First-principles data

According to PET-MAD-S 1.6 (machine-learned potential), BInN₂ in P4̄m2 (-1.5% biaxial strain in the (110) plane) has a strain energy of 5.340 meV per atom and an average in-plane normal stress (+ tensile, − compressive) of -5.801 GPa. At the DFT-r2SCAN level, Al₂Bi₃Ga₃Sb₂ in C2 (+1.6% biaxial strain in the (001) plane) shows a strain energy of 4.080 meV per atom and an average in-plane normal stress (+ tensile, − compressive) of 1.337 GPa. According to r2SCAN+D4, trigonal Se (-1% biaxial strain in the (10-10) plane) has a strain energy of 0.801 meV per atom and an average in-plane normal stress (+ tensile, − compressive) of -0.450 GPa. According to PET-OMat-S (machine-learned potential), ordered Mg₀.₂₅Hg₀.₇₅Se₀.₂₅Te₀.₇₅ in R3m (+1.6% biaxial strain in the (0001) plane, other dimensions held) has a strain energy of 4.324 meV per atom and an average in-plane normal stress (+ tensile, − compressive) of 1.208 GPa. According to MS0, Cu2SiS3 in Imm2 (-2.25% biaxial strain in the (010) plane) has a strain energy of 10.81 meV per atom and an average in-plane normal stress (+ tensile, − compressive) of -4.005 GPa. At the DFT (LDA) level, Cl₆CsPbTl in P312 (+2% biaxial strain in the (11-20) plane, other dimensions held) (remark: doubtful: it relaxed to a cell whose proportions differ from the given one's by over 8%) shows a strain energy of 2.295 meV per atom and an average in-plane normal stress (+ tensile, − compressive) of 0.533 GPa. At the PET-MAD-S 1.6 (machine-learned potential) level, ordered Cd₀.₂₅Zn₀.₇₅S₀.₇₅Se₀.₂₅ in R3m (+4.5% shear strain between [0001] and [11-20]) shows a strain energy of 2.804 meV per atom and a shear stress of 0.951 GPa. At the SG4 level, Be3Zn2SeTe4 in R3m (-2.25% uniaxial strain along [11-20]) shows a strain energy of 3.393 meV per atom and a uniaxial normal stress (compression negative) of -2.071 GPa. At the DFT (LDA) level, Ga4PAsSb2 in Pmm2 (-0.75% uniaxial strain along [010]) shows a strain energy of 0.433 meV per atom and a uniaxial normal stress (compression negative) of -0.714 GPa. At the r2SCAN+D3(BJ)-ATM level, Ge₂O₆Zr in P3̄1m (+6.75% shear strain between [11-20] and [0001]) shows a strain energy of 22.89 meV per atom and a shear stress of 10.48 GPa. According to DFT-r2SCAN, CsZn4P3 in P4/mmm (+1.2% uniaxial strain along [001]) has a strain energy of 0.385 meV per atom and a uniaxial normal stress (compression negative) of 0.683 GPa. At the PET-OMat-S (machine-learned potential) level, GePdTi in F4̄3m (-1.5% biaxial strain in the (110) plane) shows a strain energy of 6.260 meV per atom and an average in-plane normal stress (+ tensile, − compressive) of -3.840 GPa. According to DFT-r2SCAN, BCu₂GaTe₄ in I4̄ (+1% uniaxial strain along [100], other dimensions held) has a strain energy of 0.732 meV per atom and a uniaxial normal stress (compression negative) of 0.943 GPa. At the SevenNet-l3i5 (machine-learned potential) level, ordered In₀.₂Al₀.₈P₀.₂As₀.₈ in R3m (-0.75% uniaxial strain along [0001]) shows a strain energy of 0.415 meV per atom and a uniaxial normal stress (compression negative) of -0.740 GPa. According to PET-OMAD-S (machine-learned potential), MgNZr₃ in Pmmm (-1.2% uniaxial strain along [100]) has a strain energy of 1.328 meV per atom and a uniaxial normal stress (compression negative) of -1.892 GPa. At the DFT (LDA) level, BCa₂Co₂Si in Immm (-3% biaxial strain in the (100) plane) (remark: doubtful) shows a strain energy of 15.14 meV per atom. At the DFT-r2SCAN level, C₄HfMoSi₂ in P3m1 (+1% biaxial strain in the (0001) plane) shows a strain energy of 3.112 meV per atom and an average in-plane normal stress (+ tensile, − compressive) of 3.922 GPa. At the EAM (force field) level, AlNi₂Ta in Fm3̄m (+0.5% biaxial strain in the (001) plane) shows a strain energy of 0.090 meV per atom and an average in-plane normal stress (+ tensile, − compressive) of 0.225 GPa. At the rev-vdW-DF2 level, CSi in P6̄m2 (-1% uniaxial strain along [0001]) shows a strain energy of 0.209 meV per atom and a uniaxial normal stress (compression negative) of -0.337 GPa. At the Stillinger-Weber (force field) level, ordered Hg₀.₂Cd₀.₈S₀.₂Te₀.₈ in R3m (+0.8% biaxial strain in the (0001) plane) shows a strain energy of 1.098 meV per atom and an average in-plane normal stress (+ tensile, − compressive) of 0.681 GPa. At the DFT-PBEsol level, cubic diamond (C) (-1.5% biaxial strain in the (110) plane) shows a strain energy of 10.41 meV per atom and an average in-plane normal stress (+ tensile, − compressive) of -19.93 GPa. According to Stillinger-Weber (force field), wurtzite ZnTe in P63mc (+2.4% shear strain between [11-20] and [0001]) has a strain energy of 0.946 meV per atom and a shear stress of 0.447 GPa. According to DFT-PBEsol, AgCuCdSnSeS3 in P1 (+3% biaxial strain in the (010) plane, other dimensions held) has a strain energy of 17.15 meV per atom and an average in-plane normal stress (+ tensile, − compressive) of 3.740 GPa. At the MACE-MPA-0+D3(BJ) (machine-learned potential) level, ordered MoS₀.₅SeTe₀.₅ in R3m (+1.2% biaxial strain in the (0001) plane) shows a strain energy of 3.237 meV per atom and an average in-plane normal stress (+ tensile, − compressive) of 2.117 GPa.